optB88-vdW//rev-vdW-DF2 predicts that the reaction Ru(C6H6)(chd)* → Ru(cyclo[CCHCHCHCHCH])(chd)* + H* on Ru(0001) precovered with 3.8 CO per nm² (1.59 nm² cell, chd: 1,3-cyclohexadiene) (remark: the same calculation in rev-vdW-DF2 missed its lab check on clean surfaces' barriers) has an activation energy from the adsorbed reactant of 0.92 eV and a reverse reaction barrier with respect to separately adsorbed products of 3.11 eV.

RPBE//rev-vdW-DF2 gives the decomposition of surface-bound H₂ to 2 surface-bound hydrogen atoms on Mo(110) already carrying 8.0 H per nm² (surface cell area 1.12 nm²) (remark: it may split as it lands) an activation energy from the adsorbed reactant of 0.07 eV.